α-Ga$_2$O$_3$ in space group R-3c with Al on 1.56% of its Ga sites, N(Al) = 6.5×10²⁰ cm⁻³, periodic array of neutral dopants, at the undoped r2SCAN lattice, no spin-orbit coupling by TASK on r²SCAN geometries (remark: not checked against measurements) -> doped-to-undoped conduction band velocity ratio at the filling level for one electron per dopant, corrected for supercell band folding 0.99, unfolded conduction-band spectral weight at the Fermi level expected for one electron per dopant 100 %, Al character of the CB (at E$_F$ for 1 e⁻ per dopant) 0.2 %, projected weight of the undoped conduction band on the atom to be replaced, at the level one electron per dopant would reach 0.9 %
Ti2AlN (space group P63/mmc), Bi migration by the vacancy mechanism, on Al's site, paired with a vacancy of Al by PBEsol on r²SCAN geometries (remark: the same calculation in r2SCAN missed its lab check) -> Q at fixed vacancy concentration 0.32 eV
reaction Ni(Me-amd)2(g) → Ni(s) + CH3NC(CH3)NCH2(g) + CH3CHNCH3(g) + HCN(g) + H2(g), Me-amd: N,N'-dimethylacetamidinate by r²SCAN+rVV10//rev-vdW-DF2 (remark: this method missed its lab check, putting depositions too far uphill) -> reaction energy (electronic) 2.72 eV, reaction free energy ΔG(T = 200 °C, p$_i$ = 1 bar for each gas) 0.20 eV, reaction free energy ΔG(T = 300 °C, p$_i$ = 1 bar for each gas) -0.25 eV, reaction free energy ΔG(T = 400 °C, p$_i$ = 1 bar for each gas) -0.69 eV
a shorted capacitor of wurtzite Ga0.67Sc0.33N (0001) between Ta(110) electrodes, 8 cation planes thick, ordered alloy with zigzag chains of the rarer cation, bcc Ta strained to fit the film, single domain by PBEsol on r²SCAN+rVV10 geometries (remark: the same calculation in r2SCAN+rVV10 missed its lab check; the electrode is strained by up to 6.4%; an interface reacted; rough, as the potential in the film isn't linear; includes any change in the interface's bonding) -> Φ$_n$(P away from electrode) − Φ$_n$(P toward electrode) 0.11 eV
atomic N adsorbed on fluorinated anatase TiO2(001), with 4.7 terminal F per nm², coverage 0.78 per nm² by ωB97M-V//r²SCAN+rVV10 (remark: not checked against measurements; the real surface's reconstruction is left out; a bond of the surface opens) -> adsorbate binding energy E$_b$ (more negative = stronger binding) -1.62 eV, adsorption energy E$_{ads}$, with ½ E(N$_2$) as the adsorbate reference 3.39 eV
OH-terminated m-HfO$_2$($\bar{1}$11) (terminal OH: 2.3 nm⁻², bridging OH: 2.3 nm⁻²), Br atom (bonded to Si) of intact adsorbed SiBr4, coverage 0.76 per nm² by PBEsol ΔSCF on r²SCAN+rVV10 geometries (remark: not checked against measurements; partly dissociated, with a bond stretched by over 18%; at best metastable, as a reacted form is lower) -> chemical shift ΔE$_b$ of the bromine 3d5/2 binding energy relative to bromine bonded to silicon in SiBr$_4$ vapour -2.66 eV
hydroxylated α-Al$_2$O$_3$(0001) (15.3 bridging OH/nm²), ordered monolayer of the silanetriol C11H24O3Si (O-H* + R-Si(OH)3 → O-Si(OH)2R* + H2O, R = undec-10-enyl), 3.41 molecules per nm², 2 per cell by rev-vdW-DF2 (remark: this kind of calculation missed its lab check; such tilts were far too large; the silanes aren't cross-linked) -> average chain tilt angle with respect to the surface normal 48 °
a free-standing (111) film of 6 cation layers cut from monoclinic (P21/c) ZrO2, bare, doped with 2 La for Zr and 1 O vacancy per 49 Å² cell, dopants in the second cation layer by r²SCAN on r²SCAN+rVV10 geometries (remark: the same calculation in r2SCAN+rVV10 missed its lab check) -> ΔE$_{seg}$ referenced to the film's central layers (negative if exothermic) -0.646 eV per La
an O vacancy with added H and F near the interface of amorphous HfO2 on amorphous InGaZnO4, 0.0 Å into the amorphous HfO2 from interface 1 by HSE06 (remark: one site in one model; includes a wider rearrangement of the stack; not checked against measurements) -> energy to remove the bound H and F as free atoms at constant charge 0 6.14 eV
amorphous In-Ga-Zn oxide (In:Ga:Zn = 1:4:1), O atom (bonded to 1 In, 1 Ga and 1 Zn; 3.44 Å from the defect) at an O vacancy (charge +2; the missing O was bonded to 1 In, 1 Ga and 1 Zn; nearest metals Zn at 2.2 Å, In at 2.4 Å, Ga at 2.7 Å, Ga at 3.2 Å and Ga at 3.8 Å) by r2SCAN (remark: not checked against measurements; a learned potential made the glass; without the cell's charged background, about 0.2 eV higher per unit of positive charge; with the core hole its sign may differ) -> O 1s XPS binding energy shift (initial-state approximation) referenced to the mean of all O sites in the defect-free film 0.12 eV, defect-induced initial-state shift in the O 1s binding energy of the same atom 0.28 eV
MgAl2O4 spinel (space group Fd-3m), Br on O's site by r²SCAN with HSE06 band edges (remark: a further charge may be stable; this method missed its lab check) -> minimum stable charge q$_{min}$ 0.00 e
wurtzite AlN (space group P63mc), Hf on Al's site next to a vacancy of Al, charge 0, spin 1, about Cs symmetry, nucleus: Al with 4 N at 1.87 to 1.89 Å, 1.89 Å from the atom with the most spin, mean of 2 alike by DD-PBE0 on HSE06 geometries (remark: the isotropic part lacks core polarization) -> isotropic component of the aluminum-27 hyperfine interaction -12.8 MHz, ²⁷Al anisotropic hyperfine constant b (A∥ = a + 2b) 0.66 MHz